DFT results

Crystal & Space group & System & Functional & Median of the optical transition energies [eV] \\
\hline
SeO$_2$ & Pmc2$_1$ & (100)-plane biaxial strain: -1.5% & TASK & 8.252 \\
Cd2Hg2Se3S & Pm & on the lattice of Mg2Hg2Se3S & r2SCAN & 4.051 \\
PbSnO$_2$ & Pmmn & cell parameters taken from BaSnO$_2$ & HSE06+BSE & 4.227 \\
MgZnGa$_2$Al$_2$O$_8$ & Imm2 & (001)-plane biaxial strain: -1.5% & mTASK & 14.56 \\
CO$_2$ & R$\bar{3}$m & P = 0.5 GPa & mTASK & 11.44 \\
Al8GaInAs4Sb6 & Pm & - & PBEsol & 3.612 \\
Sr$_4$Ga$_6$O$_{12}$S & I$\bar{4}$3m & - & PBEsol & 8.519 \\
Sn$_4$PbCdSe$_6$ & C2/m & - & TPSS & 2.087 \\